DFT results

germanium oxide in I41/amd, (001) face, 6.8 Å thick layer by PET-OMAD-S (machine-learned potential) -> surface energy 1.83 J m-2